Calculated properties

Within DFT-HSE06, SrCa3Ni4C4 [I-42m] is found to have a theoretical band gap of 0.00 eV.

Within DFT-PBEsol, rhombohedral VB3 [R-3m, No. 166] (constrained to the WB3 lattice) is found to have a N(E) within ~0.2 eV of EF of 0.492 states/eV per atom.

cubic Nb3HfC4 [Pm-3m, No. 221] was studied in WC, where its N(E) within ~0.2 eV of EF equals 0.322 states/eV per atom.

Within DFT-HSE06, trigonal GaB3As3Sb [P3m1, No. 156] is found to have a theoretical lowest direct band-gap energy E_dir of 0.972 eV and a hole effective mass mh* harmonically averaged over directions of 0.246 m_e.

Within PET-OMat-S (machine-learned potential), Sn7C [Amm2] (remark: without LO-TO splitting) is found to have a highest Γ-point phonon frequency of 463 cm^-1.

monoclinic InBiSb2Se6 [Cm, No. 8] was studied in optB86b-vdW, where its me* equals 0.23 m_e.

Within WC, Ca2MgNSb [P4/mmm] is found to have a volume of 20.3 Å³ per atom.

Within DFT-PBEsol, baddeleyite TiO2 (+3% (001) biaxial strain) (remark: without LO-TO splitting) is found to have a highest Γ-point phonon frequency of 738 cm^-1. In the lab, unstrained TiO2 (rutile, P42/mnm) shows a highest zone-centre phonon of 24.78 THz (B2g mode, Raman scattering).

Within DFT-PBEsol, tetragonal PdK2H2 [I4/mmm, No. 139] is found to have a me* of 0.29 m_e.

Within LDA (VWN), PtS2 [P63mc] is found to have a theoretical band gap of 0.78 eV. Experiment gives PtS2 (P-3m1) a band gap of 0.95 eV (layer-type structure).

orthorhombic ordered Cs0.5Li0.5CuBr2 [I222, No. 23] was studied in DFT-r2SCAN, where its lattice parameter a equals 6.674 Å, its lattice parameter b equals 8.467 Å, its lattice constant c equals 9.145 Å, its density equals 3.769 g/cm3, its average nearest-neighbor distance ⟨dNN⟩ equals 2.478 Å and its minimum first-shell distance around Li equals 2.553 Å.

SrCa3Pb6Ga2 [R3m] (on the lattice of SrCa3Mg6Ga2) was studied in r²SCAN+SOC, where its theoretical band gap equals 0.00 eV.